Pd2H3 (space group R-3c)
functional: DFT-r2SCAN
formation enthalpy: 0.00 eV/atom

Dy₆HfMgS₁₄Sc₂ (space group No. 6)
functional: r2SCAN+rVV10
theoretical density: 5.68 g/cm³
energy above the lowest-energy combination of other phases: 26 meV atom⁻¹
density of states at the Fermi level: 0.20 per eV per atom

GaGe₂Mn₃Ti₃ (space group No. 189)
functional: DFT-r2SCAN
maximum local magnetic moment: 3.33 Bohr magnetons
saturation magnetization: 0.61 T
magnitude of the spin polarization at the Fermi level: 20 %
energy gain of the FM state over the most stable alternative spin configuration: 136.5 meV per magnetic atom

Al₄Be₂Ni (space group No. 63)
functional: anisotropic Eliashberg theory in r2SCAN
T_c (anisotropic Eliashberg, r2SCAN): 0.7 K